Simulation summary

* hexagonal ZrSiC₂ (space group No. 186): GGA-PBEsol computed lowest direct band-gap energy E_dir 0.636 eV
* rhombohedral HgZnTe₂ (space group No. 160): GGA-PBE (remark: without LO-TO splitting) maximum zone-center phonon frequency (no LO-TO splitting) 169 cm⁻¹
* sodium chloride: GGA-PBEsol static k value 5.9; vs experiment: static permittivity 5.9 (rocksalt, at 1 kHz)
* tetragonal LaFePtGe₂ (space group No. 119), with the lattice vectors of LaFePtSi₂: GGA-PBE mean distance to the closest neighbouring atom 2.571 angstrom, ⟨d⟩ from the Ge site to its 5 NNs 2.449 angstrom